DFT results

Crystal & Space group & Method & Remark & Result \\
\hline
AuPbAs & P3m1 & PET-OMAD-S (machine-learned potential) & - & heat of formation -0.01 eV per atom \\
CdHg3Te4 & R3m & GAM & without LO-TO splitting & highest-frequency Γ mode without LO–TO splitting 126 cm⁻¹ \\